formula; space group; case; theory; remark; result
Au2SbTe; R-3m; (11-20) surface, 4.0 Å film; LDA; -; calculated VBM–CBM gap 0.0 eV
(110) intermetallic MgPtAgGa surface; F-43m; 4.5 Å thin film; MS-PBEl; doubtful: it includes the strain energy of another functional's geometry; surface formation energy 0.9 J m⁻²